DFT results

* Ga1 Ru1 V1 in P6_3/mmc: PET-OMat-S (machine-learned potential) (remark: without LO-TO splitting) highest zone-center phonon 276 cm⁻¹
* C1 Lu2 N2 O2 in P6_3/mmc: MACE-MPA-0 (machine-learned potential) (remark: without LO-TO splitting) highest zone-center phonon 2100 cm⁻¹